Computed values

crystal  space group  system  method  lowest optical phonon frequency at Γ (imaginary shown as negative) [1/cm]
monoclinic Ag2Ga2SeSTe2  C2, #5  +1% isotropic strain within the (001) plane  PBE0+SOC  30.01
Be2Zn3S2Te3  R3m  -  DFT (r2SCAN)  36.27